DFT results

Crystal	Space group	System	Functional	Remark	Ionization energy [eV]
Tl4SSe(0 1 0) surface	C2/m	film 4.4 angstroms in thickness	HSE06	-	4.64
CdZn2O3(1 1 0) surface	I4/mmm	film 9.0 angstroms in thickness	PBEsol	-	4.97
BaScAuSe3(0 1 0) surface	P2_1/m	film 10.2 angstroms in thickness	r2SCAN	-	5.06
Mg6S5Se(0 1 0) surface	C2/m	film 5.5 angstroms in thickness	HSE12s	-	5.21
Sr2HfTe4	Pbam	(010) surface, 19.7 Å film	TASK	-	4.45
Hf3S3Se2Te	R3	sheet, number of layers: 2	HLE16	doubtful	6.77
La3AuS6	P-1	(110) surface, 10.7 Å film	HSE06	doubtful: the cells may differ in a second way, such as a distortion that only some of them made, so their differences needn't come from the stated change	5.91
Tl5BiTe4	-	(110) film, ~9 Å thick, indexed on the ordered crystal's axes, outermost Tl replaced by Ag	HSE12s	-	5.03
Cd6SSe5(0 1 0) surface	Cmmm	film 16.8 angstroms in thickness	HSE06	-	5.46
KCuCl2	-	(11-20) film, ~10 Å thick, indexed on the ordered crystal's axes, outermost K replaced by Na	HISS	-	7.43
Y2Ge3N4O3(1 0 0) surface	P-42_1m	film 11.7 angstroms in thickness	PBEsol	-	5.44
InSbS4	P2/m	sheet, 1 ML	rev-vdW-DF2	-	6.51
CaCl2	-	(101) film, ~14 Å thick, outermost Cl replaced by F	HSE06	-	6.80
In2SeS	-	sheet	r2SCAN	-	6.38
TaTi2O6(11-20) surface	P-31m	film 5.0 angstroms in thickness	PBEsol+SOC	-	4.35
AgInSe2	Pna21	(100) surface, 11.0 Å film	rMS-RPBEl	-	5.45